First-principles data

The band of the bend of OH bonded to two Hf (mixed with the antisymmetric Hf-O stretch of O bonded to two Hf; the 4th highest in wavenumber of 4 such; one mode per cell) at the reacting site after the step O-H* + Hf(OMe)4 → O-Hf(OMe)3* + MeOH on hydroxylated (-111) surface of monoclinic HfO₂ with 2.3 terminal OH/nm² and 2.3 bridging OH/nm² (lateral cell size 1.3 nm²) was studied in rev-vdW-DF2 (remark: such values missed their lab check in r2SCAN+rVV10; the product may have lower forms), where its harmonic normal-mode frequency equals 779 cm⁻¹.
The band of the bend of CH bonded to two O (the lower in wavenumber of 2 such; one mode per cell) at the reacting site after the step O-Ru(C5H5)* + HCOOH → O-Ru(O2CH)* + CpH (earlier: RuCp2 binds at O-H and loses Cp as CpH) on α-cristobalite SiO2(101) with 4.9 single silanols per nm² (1.6 nm² cell) was studied in GGA-PBEsol (remark: such values missed their lab check in r2SCAN+rVV10; the product may have lower forms), where its harmonic normal-mode frequency equals 924 cm⁻¹.
Within GGA-PBEsol, the band of the O-H stretch of hydrogen-bonded OH bonded to two Zn (one mode per cell) at the reacting site after the step O-SiH3* + H2O → O-SiH2(OH)* + H2 (earlier: SiH3(NiPr2) binds at O-H and loses NiPr2 as HNiPr2) on amorphous InGaZnO4 with 6.9 OH per nm² (1.2 nm² cell) (remark: such values missed their lab check in r2SCAN+rVV10; one small patch, and a learned potential made the glass; the product may have lower forms) is found to have a harmonic normal-mode frequency of 3432 cm⁻¹.
Within r²SCAN+rVV10, the band of the antisymmetric deformation of CH3 bonded to O (4 modes per cell) at the reacting site after the step N-H* + SiPh(OMe)3 → N-SiPh(OMe)2* + MeOH on (0001)-oriented β-Si₃N₄ with 6.0 NH₂ and 6.0 NH surface species per nm² (lateral cell size 1.5 nm²) (remark: such values missed their lab check in r2SCAN+rVV10; the product may have lower forms) is found to have an intensity-weighted harmonic frequency ΣI_iω_i/ΣI_i of 1482 cm⁻¹ and a harmonic wavenumber after deuteration (H → D) of 1068 cm⁻¹.
The band of the Ge-Cl stretch of Cl bonded to Ge (2 modes per cell) at the reacting site after the step MoO2Cl* → MoO2* + Cl* (earlier: MoO2Cl2 dissociates at its bond to Cl) on bare Ge(100), with buckled dimers (p(2×2)) (1.3 nm² cell) was studied in r²SCAN+rVV10 (remark: the product may have lower forms), where its intensity-weighted harmonic frequency ΣI_iω_i/ΣI_i equals 392 cm⁻¹.
The band of the antisymmetric Mo-N stretch of NH bonded to three Mo (the higher in wavenumber of 2 such; one mode per cell) at the reacting site after the step NH2* → NH* + H* (earlier: NH2 is adsorbed alone) on bare Mo(110) (1.1 nm² cell) was studied in r²SCAN+rVV10 (remark: such values missed their lab check in r2SCAN+rVV10; the product may have lower forms), where its harmonic normal-mode frequency equals 429 cm⁻¹ and its harmonic wavenumber after deuteration (H → D) equals 405 cm⁻¹.
The band of the bend of CH bonded to two C and Ru (the 4th highest in wavenumber of 5 such; 4 modes per cell) at the reacting site after the step Si-H* + Ru(EtCp)(dmpd) → Si-Ru(EtCp)* + Hdmpd (dmpd = 2,4-dimethylpentadienyl) on Si(100)-(2×1), with one H on each dimer atom (1.2 nm² cell) was studied in GGA-PBEsol (remark: the product may have lower forms), where its intensity-weighted harmonic frequency ΣI_iω_i/ΣI_i equals 842 cm⁻¹.
Within rev-vdW-DF2, the band of the O-H stretch of hydrogen-bonded OH bonded to two Al (the higher in wavenumber of 2 such; one mode per cell) at the reacting site before the step O-H* + O-HfCl3* → (O)2HfCl2* + HCl (earlier: HfCl4 binds at O-H and loses Cl as HCl) on (0001)-oriented α-Al₂O₃ with a hydroxylated surface (15.3 bridging OH sites/nm²) (lateral cell size 1.4 nm²) (remark: such values missed their lab check in r2SCAN+rVV10) is found to have a harmonic normal-mode frequency of 3559 cm⁻¹.
The band of the skeletal bend at N bonded to two C and two Ru (mixed with the motion of the slab's own bonds; the 3rd highest in wavenumber of 3 such; one mode per cell) at the reacting site after the step Ti(NMe2)4 → Ti(NMe2)3* + NMe2* on Ru(0001) with hcp-site O at one-quarter-monolayer coverage in a (2×2) arrangement (lateral cell size 1.0 nm²) was studied in GGA-PBEsol (remark: such values missed their lab check in r2SCAN+rVV10; the product may have lower forms), where its harmonic normal-mode frequency equals 307 cm⁻¹.
Interstitial F next to interstitial F in wurtzite GaN [P63mc] (charge -2, Cs symmetry, local vibrational mode: the 3rd highest of 3 found about its light atoms, shared by the defect's F and F, in a phonon gap) was studied in r²SCAN (remark: its lab check passed, but had no case like this), where its mode frequency (harmonic) equals 354 cm⁻¹ and its vibrational wavenumber in the harmonic approximation using a cell with 72 sites and a single k point equals 357 cm⁻¹.
Within r²SCAN+rVV10, the band of the antisymmetric N-C stretch of CH3 bonded to N (the highest in wavenumber of 3 such; one mode per cell) at the reacting site after the step Hf(NMe2)4 → Hf(NMe2)3* + NMe2* on adsorbate-free AlN(10-10) (lateral cell size 0.9 nm²) (remark: the product may have lower forms) is found to have a harmonic normal-mode frequency of 1181 cm⁻¹.